Calculated properties

## BaMg2N2 (I4/mmm)
r2SCAN+rVV10 results
E_form: -0.82 eV/atom

## NdIr2Ge2 (I4/mmm)
r²SCAN results
E_form: -0.85 eV/atom

## Ag2BaZrS4 (I-42m)
r2SCAN+rVV10 results
E_form: -1.30 eV/atom

## Li4ZrTiN4 (Cm)
HSE06 results
E_form: -1.15 eV/atom